First-principles data

DFT-r2SCAN run on rhombohedral La₆CoIr₂Au in R3 finished: formation enthalpy = -0.51 eV/atom
r²SCAN+rVV10 run on monoclinic HgInIBr₄ in C2/m finished: formation enthalpy = -0.66 eV/atom
DFT-r2SCAN run on rhombohedral Co₃NiSb₁₂ in R3̄ finished: formation enthalpy = -0.13 eV/atom
DFT-r2SCAN run on rhombohedral Rb₂ZnPu₃O₁₂ in R3̄m finished: formation enthalpy = -2.33 eV/atom